Computed values

* orthorhombic ZrCuSi (Pnma): r2SCAN meta-GGA (remark: without LO-TO splitting) highest zone-center phonon frequency 378 cm-1